rev-vdW-DF2 gives the reaction H2O* + O* → 2 OH* on Mo(110) precovered with 10.7 O per nm² (1.12 nm² cell) (remark: not checked against measurements; the layer rearranges into a lower form than its reference; the layer has a lower arrangement that the search missed) a reaction energy (each species adsorbed separately) of -0.48 eV.
RPBE//rev-vdW-DF2 gives the reaction Ru(C6H6)(tmm)* → Ru(tmm)* + C6H6* on Ru(0001) (tmm: trimethylenemethane) (remark: this method puts whole depositions too far uphill) a reaction energy (each species adsorbed separately) of -1.77 eV.
ωB97M-V//r²SCAN+rVV10 gives the reaction O-SiMe3* + OH → O-SiMe2(CH2)* + H2O (hydrogen abstraction by a radical; following O-H* + SiMe3(NMe2) → O-SiMe3* + HNMe2; the grafted Si is bonded to one O of the surface) on alpha-cristobalite SiO₂ (101) surface, single silanol coverage 4.9 /nm² (1.63 nm² cell) (remark: not checked against measurements) a reaction energy (from the separated reactants to the separated products) of -0.73 eV, a reaction energy (from the separated reactants to the adsorbed products, before desorption) of -0.84 eV and a desorption energy of the gaseous product of 0.11 eV.
rev-vdW-DF2 gives the dissociation of adsorbed HCOO into adsorbed CO₂ and H on F-precovered Ir(111) (13.6 F atoms per nm²) (1.03 nm² cell) (remark: not checked against measurements) a reaction energy (each species adsorbed separately) of 0.34 eV.
optB88-vdW//rev-vdW-DF2 gives H* + RuCl₂(CO)₃* → HCl* + RuCl(CO)₃* on Al-terminated RuAl(100) (remark: this method puts whole depositions too far uphill) a reaction energy (each species adsorbed separately) of 1.31 eV.
rev-vdW-DF2 predicts that the elementary step SiH₂* + * → SiH* + H* on Co(0001) (remark: not checked against measurements) has a reaction energy (each species adsorbed separately) of -0.21 eV.
optB88-vdW//r²SCAN+rVV10 gives the reaction N-H* + HfCp2Cl2 → N-Hf(C5H5)2Cl* + HCl (HfCp2Cl2 = dichlorobis(cyclopentadienyl)hafnium) on amorphous Si₃N₄ with 4.3 NH₂ and 4.3 NH per 100 Å² of surface (1.16 nm² cell) (remark: not checked against measurements; its edge-sharing tetrahedra may be unusually reactive; one patch of a glass that a learned potential made; the slab has a lower form) a reaction energy (from the separated reactants to the separated products) of 0.36 eV.
r²SCAN+rVV10//rev-vdW-DF2 predicts that *CHCHCHCHC + *O → *CHCCHCHC + *OH on W(110) (remark: not checked against measurements) has a reaction energy (each species adsorbed separately) of 0.40 eV.
r²SCAN+rVV10 predicts that the reaction OH* + aniline → NHPh* + H2O on Si0.5Ge0.5(100), with OH on each dimer's Si and H on its Ge, on alternate sides of the row (1.22 nm² cell) (remark: not checked against measurements; one random arrangement of the alloy) has a reaction energy (from the separated reactants to the adsorbed products) of -0.50 eV, a reaction energy (from the separated reactants to the separated products) of 0.16 eV and a desorption energy of the gaseous product of 0.66 eV.
HSE06-D3(BJ)//r²SCAN+rVV10 gives the reaction SiCl4 → SiCl3* + Cl* on a-Al₂O₃ slab with 7.2 surface OH per nm² (1.11 nm² cell) (remark: not checked against measurements; a product has no bond to the surface, and might desorb; one patch of a glass that a learned potential made; other bonds change too; the slab has a lower form) a reaction energy (from the separated reactants to the adsorbed products, with the surface annealed) of -1.36 eV.
r²SCAN+rVV10//rev-vdW-DF2 gives the conversion of cyclo[CH(SiI₃)CHCHCHCH]* to cyclo[CH(SiI₂)CHCHCHCH]* + I* over IrSi(011) (Si-terminated, axes chosen so that b < a < c) (remark: not checked against measurements) a reaction energy (each species adsorbed separately) of -2.32 eV.
RPBE//rev-vdW-DF2 gives the decomposition of surface-bound CH₃CH₂OH to surface-bound CH₃CHOH and H on Rh(111) with 9.9 coadsorbed CO per nm² (1.01 nm² cell) (remark: not checked against measurements; includes a transfer of charge that depends on the cell, and is probably overstated) a reaction energy (each species adsorbed separately) of -0.44 eV.
rev-vdW-DF2//r²SCAN+rVV10 predicts that the reaction [C6H4N3]* + Hf(NMe2)4 → NMe2* + [C6H4N3]Hf(NMe2)3* (Hf(NMe2)4 = tetrakis(dimethylamido)hafnium) at a full inhibitor layer of benzotriazole (bound by benzotriazole → C6H4N3* + ½ H2; 4.7 per nm²), less one molecule per cell, on Cu(111) (clean surface) (1.48 nm² cell) (remark: not checked against measurements) has a reaction energy (from the separated reactants to the adsorbed products) of 0.92 eV.
rev-vdW-DF2//r²SCAN+rVV10 gives the reaction O-H* + Ru(tmm)(CO)3 → O-Ru(CO)3(tmm·H)* (Ru(tmm)(CO)3 = tricarbonyl(trimethylenemethane)ruthenium) at a full inhibitor layer of (dimethylamino)trimethylsilane (bound by SiMe3(NMe2) + H* → SiC3H9* + C2H7N; 2.5 per nm²) on a-HfO₂ slab with 6.7 surface OH per nm² (1.19 nm² cell) (remark: not checked against measurements; one patch of a glass that a learned potential made) a reaction energy (from the separated reactants to the adsorbed products) of 0.80 eV.
optB88-vdW//rev-vdW-DF2 gives the reaction Ti(CH3NCH2)(N(CH3)2)* → Ti(N(CH3)2)* + CH3NCH2* on Si-terminated C54-TiSi2(111) (remark: this method puts whole depositions too far uphill) a reaction energy (each species adsorbed separately) of -0.22 eV.